First-principles data

compound & system & theory & remark & O 1s BE shift (initial state only) vs. mean O BE of the defect-free film [eV] & O 1s BE shift (initial state only, same atom, defective minus pristine) [eV] \\
\hline
amorphous InGaZnO4 of low density (5.24 g/cm³) & O atom (bonded to 1 In, 1 Ga and 1 Zn; 3.73 Å from the defect) at an O vacancy (charge +2; the missing O was bonded to 2 Ga and 1 Zn; nearest metals Ga at 2.2 Å, Zn at 2.3 Å, Ga at 2.6 Å, Zn at 3.0 Å and Ga at 3.3 Å) & r²SCAN & not checked against measurements; a learned potential made the glass; the structure isn't a minimum in HSE06; includes a lasting rearrangement of the glass; without the cell's charged background, about 0.2 eV higher per unit of positive charge; with the core hole its sign may differ & -0.03 & -0.06 \\